DFT results

Compound  Symmetry  Case  Theory  Remark  Result
PdNiGe2  Pmn21  -0.75% biaxial strain in the (001) plane  PBEsol  -  DOS near EF (about ±0.2 eV) 0.274 states/eV per atom; strain energy Es 1.215 meV atom⁻¹; average in-plane normal stress (+ tensile, − compressive) -1.677 GPa
Ti4CoNiCu2 intermetallic  #99  biaxially strained by +3.6% in the (110) plane  LDA  -  DOS near EF (about ±0.2 eV) 0.998 states/eV per atom; near-EF spin polarization -16.84 %; highest spin moment of any atom 0.774 μB
ReMoS3Se  #156  -  PBE  -  DOS near EF (about ±0.2 eV) 0.407 states/eV per atom
MnZnO2 (manganese zinc oxide)  #187  -  PBEsol  not the ground state  DOS near EF (about ±0.2 eV) 0.164 states/eV per atom; Fermi-surface average of vF 3.325 10⁵ m/s; near-EF spin polarization 80.62 %; highest spin moment of any atom 4.372 μB
LaB2C2  #127  under uniaxial strain of +1.5% in the [110] direction, other dimensions fixed  PBEsol  -  DOS near EF (about ±0.2 eV) 0.198 states/eV per atom; strain energy Es 3.508 meV atom⁻¹; uniaxial stress (+ tensile, − compressive) 6.888 GPa
PdAg3Au2Sn2 intermetallic  #6  -  vdW-DF-cx  -  DOS near EF (about ±0.2 eV) 0.298 states/eV per atom
WTaS3Se  -  isolated sheet, uniaxial strain of +2% in the sheet plane, transverse to the shortest primitive vector  PBE  -  DOS near EF (about ±0.2 eV) 0.471 states/eV per atom; strain energy Es 4.180 meV atom⁻¹; σ2D (uniaxial, tensile positive) 2.165 N/m
LiHg3 intermetallic  #194  biaxially strained by +3.6% in the (0001) plane  r²SCAN  -  DOS near EF (about ±0.2 eV) 0.283 states/eV per atom
GeSc2Te4  R-3m  -  LDA  -  DOS near EF (about ±0.2 eV) 1.002 states/eV per atom
Co2Fe2BC  #6  uniaxial strain ∥ [100]: +3%  PBEsol  -  DOS near EF (about ±0.2 eV) 0.874 states/eV per atom; near-EF spin polarization -54.93 %; highest spin moment of any atom 1.681 μB; strain energy Es 4.003 meV atom⁻¹; uniaxial stress (+ tensile, − compressive) 4.559 GPa
Hg3SnS2Te2  P4/mmm  on the lattice of Pb3SnS2Te2  PBEsol  -  DOS near EF (about ±0.2 eV) 0.429 states/eV per atom
VPtGeSi  #6  biaxially strained by -3% in the (001) plane  LDA  -  DOS near EF (about ±0.2 eV) 0.635 states/eV per atom
Zr2CN  #166  -  PBEsol  -  DOS near EF (about ±0.2 eV) 0.253 states/eV per atom; Fermi-surface average of vF 8.163 10⁵ m/s
α-Sn  Fd-3m  +1% biaxial strain in the (111) plane  r²SCAN  -  DOS near EF (about ±0.2 eV) 0.024 states/eV per atom
CaBe2Ge2-type Pd2SrSb2  -  -  PBEsol  -  DOS near EF (about ±0.2 eV) 0.472 states/eV per atom
TaPtSe4 (tantalum platinum selenide)  #10  lattice parameters set to TiPtSe4 values  rVV10  -  DOS near EF (about ±0.2 eV) 0.590 states/eV per atom